First-principles data

Crystal & System & Functional & Remark & E$_B$(W 4f7/2) (E$_F$ = 0, calibrated to one experimental line) [eV] & W 4f7/2 binding energy shift relative to the substrate peak [eV] \\
\hline
W(110) (clean surface) & surface W atom (bonded to 10 W, and to Si of the adsorbate; level with the adsorbate-free surface's top heavy atom) beside reacted Si(nPr)(OMe)3 (split into C5H13O2Si (on W) and CH3O (on W)), at a coverage of 0.67/nm² & RPBE ΔSCF on r²SCAN+rVV10 geometries & its lab check passed, but had no case like this; other products may be lower & 30.92 & -0.48 \\